[r2SCAN] YMgMn4 [F-43m]: largest atomic magnetic moment = 3.79 Bohr magnetons, magnetization = 0.00 T, magnitude of the spin polarisation of the Fermi-level density of states = 0.0 %, lowest energy among non-FM spin configurations, referenced to FM = -178 meV per magnetic atom
[r2SCAN+rVV10] Ca1 F4 Zn1 [I4_1/a]: calculated energy gap = 6.03 eV
[HSE06] half-Heusler LiCaAs [F-43m]: calculated energy gap = 2.43 eV
[r2SCAN] C1 Ta1 W3 [P4/mmm]: volume = 14.4 Å³/atom
[r2SCAN+D4] N2H3I3 [P21/m]: crystal density = 4.12 g/cm³, energy relative to competing phases = 401 meV atom⁻¹; vs measured: N2H3I3 (Pnma): density 3.5 g/cm³ (single crystal)
[r2SCAN] H2 Mn7 Ti6 [C2]: volume = 13.1 Å³/atom
[PBE] Cr1 Hf1 O5 Sc1 [Cmc2_1]: calculated energy gap = 1.00 eV
[HSE06] Sr3Fe2O5I2 [I4/mmm]: calculated minimum direct band gap = 3.21 eV
[PBE] Pt2HfAl [P63/mmc]: total magnetic moment per atom = 0.00 Bohr magnetons per atom
[r2SCAN] Mg3Sc2Si3O12 [P21/c]: crystal density = 3.25 g/cm³, energy relative to competing phases = 19 meV atom⁻¹, cohesive energy per atom = 6.32 eV/atom
[r2SCAN] stannite CuZn2InS4 [I-42m]: crystal density = 4.46 g/cm³, energy relative to competing phases = 5 meV atom⁻¹, cohesive energy per atom = 3.43 eV/atom
[PBE] Au4 Pt1 U1 [F-43m]: total magnetic moment per atom = 0.00 Bohr magnetons per atom
[r2SCAN] K1 O8 P2 Ta1 [R-3]: total magnetic moment per atom = 0.00 Bohr magnetons per atom
[r2SCAN] Co1 Ga5 U1 [P4/mmm]: total magnetic moment per atom = 0.00 Bohr magnetons per atom
[PBE] Be2 Ni1 [I4/mmm]: volume = 8.6 Å³/atom
[r2SCAN+rVV10] ScCCl [C2/m]: E_form = -1.44 eV/atom